Compound & Symmetry & System & Theory & N(E) within ~0.2 eV of EF [states/eV per atom] \\
\hline
Hf2GaC(11-20) slab & R-3m & t_film = 8.1 Å & r²SCAN & 0.498 \\